Calculated properties

We ran harmonic transition-state theory on r²SCAN+rVV10//rev-vdW-DF2 on the reaction CH3CH2I* → C2H5* + I* on Mo(110) precovered with 1.7 PhEt per nm² (1.75 nm² cell, PhEt: ethylbenzene) (remark: the same calculation in rev-vdW-DF2 missed its lab check on clean surfaces' barriers; a structure isn't fully relaxed; the search may have missed a lower arrangement of the layer; any barrier to entering the layer is left out) and found that its base-10 logarithm of the reaction probability per incident gas molecule at 300 °C, if not blocked by the layer is 0.0.